First-principles data

compound  symmetry  theory  perceptual lightness L*  a* coordinate in CIELAB color space  yellowness (b*)  chroma in the CIE L*a*b* colour space
CaRh5Zr4  P4/mmm, #123  DFT-r2SCAN  70  8  3  8
Al2BaPd3  P6/mmm, #191  DFT-r2SCAN  84  0.00  10  10
V2CrNiIr2Al2  P-4m2  DFT-r2SCAN  77  0.00  -2  2
N3Zr4  I4/mmm, #139  DFT-r2SCAN  78  4  0.00  4